Relaxed structures from a DFT study of interstitial Al at the C core of the Lomer edge dislocation in SiC (F-43m)

They can include metastable forms and reference structures, such as a clean host or a free molecule. Learned potentials proposed many of the starting structures, and made any amorphous part.

The defect in the dipole's cell (AlC280Si280, charge -1), relaxed in r2SCAN:
561
Lattice="15.3561 -15.482 -1.5404 15.3562 15.482 1.5401 0 0 12.3218" pbc="T T T"
Si 24.636 -0.877 -0.076
Si 15.368 -13.781 0.015
C 17.009 -12.702 0.005
C 13.967 -12.614 0.012
Si 15.763 -9.378 0.014
Si 18.833 -9.434 0.006
Si 12.731 -9.329 0.005
Si 9.722 -9.227 0.002
C 20.424 -8.354 0.004
C 14.27 -8.271 0.005
C 17.318 -8.294 0.008
C 8.182 -8.211 0.002
C 11.261 -8.221 0.003
Si 6.647 -5.174 0.002
Si 9.717 -5.175 0.002
Si 12.719 -5.084 0.002
Si 15.708 -4.997 0.002
Si 18.79 -4.957 0.004
Si 21.929 -4.902 -0.006
Si 25.058 -4.873 -0.014
C 8.182 -4.186 0.001
C 5.18 -4.067 0.001
C 11.184 -4.069 0.001
C 14.141 -3.913 0.001
C 17.179 -3.867 0.001
C 20.284 -3.806 0.001
C 26.752 -3.809 0.006
C 23.46 -3.746 -0.016
Si 7.047 -1.047 0.001
Si 9.336 -1.048 0.001
Si 4.218 -0.674 0.001
Si 12.179 -0.679 0.001
Si 1.216 -0.565 0.003
Si 15.216 -0.582 0.001
Si 18.301 -0.514 0
Si 21.458 -0.377 -0.002
Si 28.934 -0.423 0.055
C 15.085 -14.891 1.538
Si 14.09 -11.553 1.55
Si 17.139 -11.617 1.547
C 18.767 -10.555 1.544
C 15.676 -10.477 1.548
C 12.669 -10.39 1.54
Si 8.181 -7.201 1.542
Si 11.261 -7.202 1.543
Si 14.274 -7.204 1.544
Si 17.317 -7.189 1.546
Si 20.42 -7.206 1.545
Si 23.526 -7.199 1.541
C 6.637 -6.189 1.542
C 9.724 -6.189 1.542
C 12.763 -6.129 1.543
C 15.77 -6.089 1.544
C 18.847 -6.079 1.545
C 21.955 -6.051 1.546
Si 8.184 -3.183 1.541
Si 5.253 -3.024 1.542
Si 11.115 -3.025 1.542
Si 14.021 -2.827 1.541
Si 17.066 -2.763 1.539
Si 20.21 -2.678 1.539
Si 26.793 -2.652 1.521
Si 23.455 -2.593 1.521
C 6.771 -2.054 1.541
C 9.598 -2.056 1.542
C 3.941 -1.758 1.54
C 12.429 -1.761 1.541
C 15.437 -1.671 1.54
C 18.518 -1.613 1.539
C 28.548 -1.573 1.524
C 21.704 -1.495 1.545
Si 6.255 1.441 1.542
Si 10.129 1.437 1.542
Si 3.082 1.612 1.544
Si 13.308 1.601 1.541
Si 16.392 1.665 1.542
Si 19.407 1.757 1.542
Si 27.706 1.793 1.519
Si 24.829 1.998 1.515
Si 22.229 2.073 1.54
C 8.188 2.413 1.542
C 4.802 2.663 1.542
C 11.581 2.659 1.541
C 14.741 2.762 1.542
C 17.789 2.833 1.543
C 20.679 3.042 1.545
C 26.377 3.014 1.526
C 23.554 3.274 1.531
Si 6.62 5.954 1.543
Si 9.744 5.956 1.542
Si 12.891 6.048 1.542
Si 15.972 6.087 1.542
Si 18.984 6.156 1.542
Si 22.001 6.25 1.539
C 8.179 7.115 1.543
C 11.29 7.138 1.541
C 14.409 7.182 1.542
C 17.447 7.217 1.542
C 20.46 7.258 1.54
Si 18.999 10.402 1.542
Si 12.912 10.531 1.546
Si 16 10.501 1.539
C 14.521 11.641 1.534
C 17.576 11.575 1.541
C 25.206 -1.587 1.573
Si 15.322 -13.81 3.081
C 16.98 -12.716 3.081
C 13.921 -12.648 3.081
Si 15.751 -9.389 3.082
Si 18.828 -9.437 3.082
Si 12.725 -9.336 3.082
Si 9.721 -9.235 3.081
C 20.422 -8.357 3.082
C 14.264 -8.275 3.082
C 17.31 -8.301 3.082
C 8.183 -8.215 3.082
C 11.258 -8.224 3.082
Si 6.645 -5.173 3.082
Si 9.717 -5.173 3.082
Si 12.722 -5.081 3.082
Si 15.715 -4.993 3.081
Si 18.802 -4.952 3.082
Si 21.936 -4.899 3.086
Si 25.094 -4.873 3.077
C 8.181 -4.185 3.082
C 5.177 -4.066 3.082
C 11.185 -4.067 3.082
C 14.146 -3.912 3.081
C 17.192 -3.864 3.081
C 20.31 -3.801 3.082
C 26.741 -3.782 3.073
C 23.491 -3.728 3.088
Si 7.037 -1.044 3.082
Si 9.332 -1.045 3.081
Si 4.185 -0.675 3.081
Si 12.184 -0.679 3.081
Si 1.136 -0.573 3.081
Si 15.23 -0.584 3.081
Si 18.33 -0.52 3.08
Si 28.734 -0.502 3.081
Si 21.519 -0.385 3.078
Si 25.493 -0.413 3.054
C 5.906 0.379 3.081
C 10.466 0.377 3.081
C 2.813 0.523 3.08
C 13.558 0.516 3.081
C 16.64 0.577 3.081
C 19.732 0.671 3.081
C 27.333 0.679 3.053
C 22.703 1.045 3.076
C 24.344 1.034 3.08
Si 8.186 3.585 3.082
Si 4.916 3.769 3.083
Si 11.456 3.767 3.082
Si 14.592 3.855 3.082
Si 17.64 3.917 3.083
Si 20.596 4.087 3.083
Si 26.47 4.068 3.074
Si 23.544 4.247 3.073
C 6.598 4.788 3.083
C 9.772 4.79 3.082
C 12.958 4.928 3.082
C 16.052 4.996 3.082
C 19.042 5.103 3.083
C 22.014 5.242 3.078
C 25.067 5.244 3.078
Si 11.282 8.293 3.08
Si 14.399 8.294 3.083
Si 17.437 8.286 3.081
Si 20.457 8.28 3.082
C 12.863 9.411 3.084
C 15.939 9.406 3.08
C 18.954 9.355 3.082
C 9.727 9.454 3.078
Si 14.639 12.739 3.077
Si 17.7 12.661 3.082
C 16.288 13.823 3.078
C 15.085 -14.891 4.624
Si 14.09 -11.553 4.613
Si 17.139 -11.617 4.616
C 18.767 -10.555 4.619
C 15.676 -10.478 4.615
C 12.669 -10.39 4.622
Si 8.181 -7.201 4.621
Si 11.262 -7.201 4.62
Si 14.276 -7.203 4.619
Si 17.32 -7.188 4.618
Si 20.422 -7.209 4.62
Si 23.53 -7.202 4.621
C 6.637 -6.189 4.621
C 9.725 -6.189 4.621
C 12.764 -6.128 4.62
C 15.773 -6.088 4.62
C 18.852 -6.077 4.62
C 21.961 -6.055 4.621
Si 8.182 -3.182 4.622
Si 5.249 -3.022 4.621
Si 11.115 -3.024 4.622
Si 14.026 -2.826 4.621
Si 17.077 -2.763 4.621
Si 20.233 -2.677 4.621
Si 26.819 -2.665 4.621
Si 23.507 -2.567 4.621
C 6.768 -2.054 4.622
C 9.597 -2.054 4.622
C 3.933 -1.758 4.622
C 12.431 -1.762 4.622
C 15.444 -1.672 4.621
C 18.535 -1.615 4.621
C 28.528 -1.601 4.621
C 21.743 -1.493 4.621
C 25.3 -1.5 4.621
Si 6.242 1.438 4.621
Si 10.13 1.437 4.622
Si 3.058 1.605 4.622
Si 13.311 1.6 4.621
Si 16.398 1.662 4.621
Si 27.645 1.747 4.621
Si 19.418 1.751 4.621
Si 24.826 2.046 4.621
Si 22.241 2.061 4.621
C 8.186 2.412 4.622
C 4.788 2.659 4.621
C 11.582 2.659 4.622
C 14.745 2.761 4.622
C 17.796 2.83 4.621
C 20.689 3.034 4.621
C 26.375 3.027 4.621
C 23.539 3.29 4.621
Si 6.618 5.952 4.622
Si 9.745 5.956 4.621
Si 12.891 6.048 4.621
Si 15.972 6.088 4.622
Si 18.984 6.156 4.621
Si 22.002 6.247 4.622
C 8.18 7.115 4.621
C 11.29 7.139 4.621
C 14.409 7.183 4.622
C 17.446 7.218 4.621
C 20.461 7.257 4.622
Si 18.995 10.403 4.622
Si 12.899 10.546 4.619
Si 15.994 10.5 4.62
C 14.514 11.635 4.618
C 17.569 11.575 4.622
Si 15.368 -13.781 6.147
Si 15.763 -9.378 6.148
C 17.008 -12.703 6.157
C 13.967 -12.614 6.151
Si 18.834 -9.435 6.157
Si 12.731 -9.329 6.157
Si 9.722 -9.228 6.16
C 20.425 -8.357 6.159
C 14.271 -8.271 6.157
C 17.318 -8.295 6.154
C 8.182 -8.211 6.161
C 11.261 -8.221 6.16
Si 6.645 -5.173 6.161
Si 9.718 -5.174 6.161
Si 12.723 -5.082 6.161
Si 15.716 -4.995 6.16
Si 18.802 -4.953 6.16
Si 21.936 -4.9 6.156
Si 25.094 -4.874 6.166
C 8.182 -4.185 6.161
C 5.177 -4.066 6.161
C 11.186 -4.068 6.161
C 14.147 -3.913 6.161
C 17.192 -3.865 6.161
C 20.31 -3.802 6.16
C 26.741 -3.782 6.169
C 23.491 -3.728 6.155
Si 7.037 -1.045 6.161
Si 9.332 -1.045 6.162
Si 4.185 -0.676 6.162
Si 12.184 -0.679 6.162
Si 1.136 -0.573 6.162
Si 15.23 -0.584 6.162
Si 18.33 -0.52 6.163
Si 28.734 -0.502 6.162
Si 21.519 -0.385 6.164
Si 25.493 -0.414 6.189
C 5.906 0.379 6.162
C 10.466 0.376 6.162
C 2.813 0.523 6.163
C 13.558 0.516 6.162
C 16.64 0.577 6.162
C 19.732 0.671 6.161
C 27.333 0.679 6.189
C 22.703 1.045 6.167
C 24.344 1.034 6.163
Si 8.187 3.585 6.161
Si 4.917 3.769 6.16
Si 11.456 3.767 6.161
Si 14.592 3.855 6.161
Si 17.64 3.917 6.16
Si 20.596 4.087 6.16
Si 26.47 4.068 6.169
Si 23.544 4.247 6.169
C 6.598 4.788 6.161
C 9.772 4.79 6.161
C 12.958 4.928 6.161
C 16.053 4.996 6.161
C 19.042 5.103 6.16
C 22.014 5.242 6.165
C 25.067 5.244 6.164
Si 11.284 8.291 6.162
Si 14.396 8.298 6.162
Si 17.436 8.286 6.161
Si 20.457 8.28 6.162
C 12.858 9.418 6.162
C 15.938 9.406 6.162
C 18.952 9.355 6.162
C 9.731 9.451 6.161
Si 14.632 12.736 6.162
Si 17.691 12.662 6.162
C 16.273 13.819 6.162
C 15.211 -14.854 7.695
Si 17.163 -11.605 7.695
Si 14.143 -11.499 7.673
C 18.783 -10.549 7.699
C 12.683 -10.381 7.698
C 15.712 -10.449 7.686
Si 8.182 -7.2 7.701
Si 11.263 -7.202 7.701
Si 14.277 -7.205 7.699
Si 17.318 -7.191 7.698
Si 20.421 -7.206 7.698
Si 23.527 -7.199 7.701
C 6.637 -6.188 7.701
C 9.726 -6.189 7.701
C 12.765 -6.13 7.701
C 15.772 -6.09 7.7
C 18.848 -6.08 7.698
C 21.955 -6.051 7.697
Si 8.184 -3.183 7.701
Si 5.253 -3.024 7.701
Si 11.116 -3.026 7.701
Si 14.022 -2.828 7.702
Si 17.066 -2.764 7.703
Si 20.21 -2.679 7.704
Si 26.793 -2.652 7.722
Si 23.455 -2.593 7.721
C 6.772 -2.054 7.702
C 9.598 -2.056 7.7
C 3.941 -1.758 7.703
C 12.429 -1.762 7.702
C 15.437 -1.672 7.702
C 18.518 -1.614 7.704
C 25.205 -1.587 7.669
C 28.548 -1.573 7.719
C 21.704 -1.496 7.698
Si 6.255 1.44 7.7
Si 10.129 1.437 7.701
Si 3.082 1.611 7.699
Si 13.308 1.601 7.701
Si 16.392 1.665 7.701
Si 19.407 1.757 7.701
Si 27.706 1.793 7.724
Si 24.829 1.998 7.728
Si 22.229 2.072 7.702
C 8.189 2.412 7.701
C 4.802 2.663 7.701
C 11.581 2.659 7.702
C 14.741 2.762 7.701
C 17.789 2.833 7.7
C 20.679 3.042 7.697
C 26.377 3.014 7.717
C 23.554 3.274 7.712
Si 6.621 5.953 7.7
Si 9.746 5.956 7.702
Si 12.891 6.048 7.702
Si 15.972 6.088 7.701
Si 18.984 6.156 7.7
Si 22.001 6.25 7.703
C 8.181 7.115 7.701
C 11.291 7.139 7.702
C 14.409 7.183 7.701
C 17.446 7.218 7.701
C 20.46 7.258 7.702
Si 18.995 10.403 7.701
Si 12.899 10.546 7.704
Si 15.994 10.5 7.703
C 14.514 11.635 7.705
C 17.569 11.575 7.702
Si 15.425 -13.759 9.242
C 17.046 -12.691 9.242
C 14.101 -12.498 9.242
Si 15.766 -9.378 9.242
Si 18.838 -9.433 9.241
Si 12.736 -9.329 9.242
Si 9.723 -9.226 9.242
C 20.427 -8.354 9.241
C 14.274 -8.272 9.242
C 17.32 -8.296 9.241
C 8.182 -8.211 9.242
C 11.264 -8.222 9.242
Si 6.647 -5.174 9.242
Si 9.718 -5.175 9.242
Si 12.72 -5.084 9.241
Si 15.709 -4.998 9.241
Si 18.79 -4.958 9.239
Si 21.929 -4.902 9.248
C 8.183 -4.186 9.241
C 5.18 -4.067 9.242
C 11.185 -4.069 9.241
C 14.141 -3.914 9.242
C 17.179 -3.868 9.242
C 20.284 -3.807 9.241
C 26.752 -3.809 9.237
Si 7.047 -1.047 9.242
Si 9.337 -1.048 9.242
Si 4.218 -0.674 9.242
Si 12.179 -0.679 9.242
Si 1.216 -0.565 9.24
Si 15.216 -0.582 9.242
Si 18.301 -0.515 9.243
Si 21.458 -0.378 9.245
Si 28.934 -0.423 9.187
C 5.928 0.382 9.242
C 10.464 0.377 9.242
C 2.862 0.532 9.243
C 13.551 0.518 9.242
C 16.623 0.581 9.242
C 19.697 0.681 9.237
Si 8.19 3.586 9.241
Si 4.929 3.772 9.24
Si 11.456 3.768 9.242
Si 14.59 3.856 9.241
Si 17.638 3.918 9.241
Si 20.593 4.09 9.24
Si 26.475 4.086 9.241
Si 23.55 4.249 9.246
C 6.605 4.79 9.241
C 9.774 4.791 9.242
C 12.958 4.928 9.242
C 16.051 4.996 9.241
C 19.04 5.105 9.24
C 22.016 5.241 9.244
C 25.069 5.254 9.241
Si 11.282 8.292 9.244
Si 14.399 8.294 9.241
Si 17.437 8.285 9.242
Si 20.457 8.281 9.242
C 12.863 9.411 9.24
C 15.939 9.406 9.244
C 18.953 9.355 9.242
C 9.727 9.454 9.245
Si 14.639 12.739 9.246
Si 17.7 12.661 9.241
C 16.288 13.823 9.246
Si 25.058 -4.873 9.257
C 23.46 -3.746 9.259
Si 24.636 -0.877 9.318
C 27.669 0.882 9.323
C 24.278 0.967 9.25
C 22.628 1.077 9.252
C 15.211 -14.853 10.789
Si 17.163 -11.605 10.789
Si 14.143 -11.499 10.811
C 18.783 -10.548 10.785
C 12.683 -10.38 10.786
C 15.712 -10.448 10.798
Si 8.182 -7.2 10.783
Si 11.263 -7.202 10.783
Si 14.276 -7.205 10.784
Si 17.317 -7.191 10.785
Si 20.417 -7.208 10.783
Si 23.523 -7.202 10.783
C 6.638 -6.188 10.783
C 9.726 -6.189 10.782
C 12.764 -6.13 10.783
C 15.77 -6.09 10.783
C 18.845 -6.08 10.783
C 21.95 -6.059 10.783
Si 8.186 -3.184 10.782
Si 5.261 -3.025 10.782
Si 11.113 -3.027 10.782
Si 14.009 -2.828 10.782
Si 17.032 -2.764 10.782
Si 26.884 -2.753 10.782
Si 20.115 -2.681 10.782
Si 23.238 -2.384 10.782
C 6.777 -2.055 10.782
C 9.598 -2.057 10.782
C 3.956 -1.756 10.782
C 12.422 -1.761 10.782
C 15.416 -1.67 10.782
C 18.46 -1.612 10.782
C 21.504 -1.476 10.782
C 25.64 -1.456 10.782
C 28.629 -1.518 10.782
Al 26.985 -0.19 10.782
Si 6.269 1.442 10.782
Si 10.128 1.438 10.782
Si 3.111 1.617 10.782
Si 13.306 1.602 10.782
Si 16.388 1.666 10.782
Si 19.404 1.76 10.782
Si 24.843 1.982 10.782
Si 27.906 2.023 10.782
Si 22.223 2.089 10.782
C 8.192 2.412 10.782
C 4.819 2.666 10.782
C 11.58 2.659 10.782
C 14.738 2.763 10.782
C 17.786 2.835 10.782
C 26.405 3.037 10.782
C 20.673 3.051 10.782
C 23.572 3.271 10.782
Si 6.622 5.954 10.782
Si 9.745 5.956 10.782
Si 12.891 6.048 10.782
Si 15.972 6.087 10.782
Si 18.984 6.156 10.782
Si 22.001 6.251 10.782
C 8.18 7.115 10.782
C 11.29 7.138 10.782
C 14.409 7.182 10.782
C 17.447 7.216 10.782
C 20.46 7.259 10.782
Si 18.999 10.402 10.782
Si 12.912 10.531 10.777
Si 16 10.501 10.785
C 14.521 11.641 10.789
C 17.576 11.575 10.783
C 27.669 0.882 12.241
C 5.928 0.382 12.322
C 10.464 0.377 12.323
C 2.862 0.532 12.322
C 13.551 0.518 12.323
C 16.623 0.581 12.323
C 19.697 0.681 12.327
C 24.278 0.967 12.314
C 22.628 1.078 12.313
Si 8.19 3.587 12.324
Si 4.929 3.772 12.324
Si 11.456 3.768 12.323
Si 14.59 3.856 12.323
Si 17.639 3.918 12.324
Si 20.594 4.09 12.325
Si 26.475 4.086 12.324
Si 23.55 4.249 12.319
C 6.604 4.791 12.324
C 9.773 4.791 12.323
C 12.958 4.928 12.323
C 16.051 4.996 12.323
C 19.04 5.105 12.324
C 22.016 5.241 12.32
C 25.069 5.254 12.323
Si 11.281 8.29 12.323
Si 14.399 8.293 12.323
Si 17.438 8.284 12.323
Si 20.457 8.28 12.322
C 9.724 9.443 12.323
C 12.861 9.411 12.323
C 15.941 9.404 12.323
C 18.954 9.355 12.323
Si 17.719 12.66 12.323
Si 14.682 12.756 12.323
C 16.322 13.832 12.323
